| Crystal | Space group | System | Theory | Remark | Result |
|---|---|---|---|---|---|
| Ir(hfac)(CO)2* → Ir(CF3C(O)CC(CF3)O)(CO)2* + H* on Ir(211) with 4.4 Al atoms nm⁻² preadsorbed | - | 1.82 nm² cell, hfac: hexafluoroacetylacetonate | rev-vdW-DF2 | this method missed its lab check on clean surfaces' barriers; the barrier may be too high, as the path starts above the reactants' lowest state; the clean surface's value is doubtful | transition-state energy relative to that on the clean surface, both referenced to the gas phase -1.46 eV |
| AlN(10-10) slab with a single H adsorbed on every top-layer N and a single NH2 on every top-layer Al | - | band of the bend of NH bonded to three Al (the 2nd highest in wavenumber of 4 such; one mode per cell) at the reacting site before the step N-H* + N-Hf(NH2)3* → (N)2Hf(NH2)2* + NH3 (earlier: HfCl4 binds at N-H and loses Cl as HCl, then NH3 replaces the grafted group's Cl with NH2, releasing HCl (three times)), cell area 0.9 nm² | PBEsol | another conformer than in r2SCAN+rVV10 | harmonic vibrational wavenumber ν̃ 991 cm^-1 |
| amorphous In-Ga-Zn oxide (In:Ga:Zn = 1:3:6) | - | O atom (bonded to 1 Ga and 2 Zn; 2.77 Å from the defect) at interstitial H (charge +1; as a hydroxyl; nearest metals Zn at 2.3 Å, Zn at 2.4 Å, Ga at 2.5 Å, Zn at 2.6 Å and Ga at 2.7 Å) | r2SCAN | not checked against measurements; a learned potential made the glass; without the cell's charged background, about 0.2 eV higher per unit of positive charge; with the core hole its sign may differ | initial-state O 1s binding energy relative to the average for oxygen in the defect-free film -0.22 eV; O 1s binding energy shift in the initial-state approximation, relative to the same atom without the defect -0.12 eV |
| alpha-aluminum oxide | R-3c, No. 167 | platinum-for-aluminum substitution | HSE06 | spin-orbit coupling matters here, and is left out; less sure for a partly filled d or f shell; an unsure finite-size correction; the host's gap may be too narrow | (-5/-3) transition level above the valence band 7.53 eV; (-5/-3) transition level below the conduction band 0.59 eV |